First-principles data

ZrNiH in Cmcm by r2SCAN meta-GGA => CIE L* 80, redness (a*) -3, yellowness (b*) 5, chroma (C*_ab) 6
TiOs3Be8 in P3m1 by r2SCAN meta-GGA => CIE L* 79, redness (a*) -1, yellowness (b*) 0.00, chroma (C*_ab) 1
La2Ni4AlSn3 in P-4m2 by r2SCAN meta-GGA => CIE L* 72, redness (a*) 3, yellowness (b*) 2, chroma (C*_ab) 3
FeCo3Ga2 in P4/mmm by r2SCAN meta-GGA => CIE L* 79, redness (a*) -1, yellowness (b*) -1, chroma (C*_ab) 1
La2Bi2OS4F in P-4m2 by r2SCAN meta-GGA => CIE L* 58, redness (a*) -4, yellowness (b*) -6, chroma (C*_ab) 7
Y3Rh3In2Sn in Amm2 by r2SCAN meta-GGA => CIE L* 74, redness (a*) -3, yellowness (b*) -5, chroma (C*_ab) 6
Sc4Co2CuGa in R-3m by r2SCAN meta-GGA => CIE L* 74, redness (a*) 1, yellowness (b*) 6, chroma (C*_ab) 6
Pd7SnBi2P2 in I4/mmm by r2SCAN meta-GGA => CIE L* 86, redness (a*) 0.00, yellowness (b*) 4, chroma (C*_ab) 4
CaPd5P2 in Immm by r2SCAN meta-GGA => CIE L* 75, redness (a*) -1, yellowness (b*) 5, chroma (C*_ab) 5
LaPt3Ge in Cmcm by r2SCAN meta-GGA => CIE L* 75, redness (a*) 2, yellowness (b*) 0.00, chroma (C*_ab) 2
Ba3SnSb2O9 in P-3m1 by r2SCAN meta-GGA => CIE L* 30, redness (a*) 18, yellowness (b*) 10, chroma (C*_ab) 20
La2CoRu2 in Immm by r2SCAN meta-GGA => CIE L* 79, redness (a*) 1, yellowness (b*) -1, chroma (C*_ab) 2
Ta2VMn in P4/mmm by r2SCAN meta-GGA => CIE L* 79, redness (a*) -1, yellowness (b*) 1, chroma (C*_ab) 2
CoTiSe4 in P2/m by r2SCAN+rVV10 => CIE L* 70, redness (a*) -1, yellowness (b*) 1, chroma (C*_ab) 1
Ag7Ga2Al2 in Imm2 by r2SCAN meta-GGA => CIE L* 83, redness (a*) 1, yellowness (b*) -1, chroma (C*_ab) 1
Sn4SbSeS2 in P2/m by r2SCAN+rVV10 => CIE L* 84, redness (a*) 1, yellowness (b*) 2, chroma (C*_ab) 2
Zr2Pd9Ag in P4/mmm by r2SCAN meta-GGA => CIE L* 84, redness (a*) -7, yellowness (b*) 3, chroma (C*_ab) 7
CaAl in Pbcm by r2SCAN meta-GGA => CIE L* 80, redness (a*) 1, yellowness (b*) 3, chroma (C*_ab) 3
ThRhP in P63/mmc by r2SCAN meta-GGA => CIE L* 72, redness (a*) -1, yellowness (b*) -11, chroma (C*_ab) 11
YHf3 in P63/mmc by r2SCAN meta-GGA => CIE L* 79, redness (a*) 1, yellowness (b*) 1, chroma (C*_ab) 2
Sr2IrAuC in P4/mmm by r2SCAN meta-GGA => CIE L* 75, redness (a*) -2, yellowness (b*) 9, chroma (C*_ab) 9
Ti4ZnSnC2 in P-6m2 by r2SCAN meta-GGA => CIE L* 74, redness (a*) 3, yellowness (b*) 4, chroma (C*_ab) 5
HfRu4Sn3 in I4/mmm by r2SCAN meta-GGA => CIE L* 75, redness (a*) -1, yellowness (b*) 2, chroma (C*_ab) 2
Cu3Si in I4/mmm by r2SCAN meta-GGA => CIE L* 84, redness (a*) 7, yellowness (b*) 11, chroma (C*_ab) 13